Simulation summary

According to PET-OMat-S (machine-learned potential), Al5Pd2Pt (space group No. 139) has a VRH shear modulus G of 46.96 GPa, an aggregate Young's modulus Y (VRH) of 125.7 GPa, a C11 of 199.6 GPa, a C12 of 92.39 GPa, a C13 of 102.7 GPa and a C33 of 173.9 GPa.

At the PET-OMat-S (machine-learned potential) level, Al4PdPt5Sr2 (space group No. 65) shows a VRH shear modulus G of 62.72 GPa, an aggregate Young's modulus Y (VRH) of 159.0 GPa, a Voigt-Reuss-Hill Poisson ratio ν_VRH of 0.268, an isotropic aggregate VP of 4.411 km s⁻¹, a transverse sound velocity vt of the polycrystalline aggregate of 2.485 km s⁻¹ and a Debye temperature from elastic constants of 310.7 K.